Sr2TiNbO6 [P4/mmm] by r²SCAN -> unit-cell edge length a 5.618 Å, c-axis lattice parameter 3.982 Å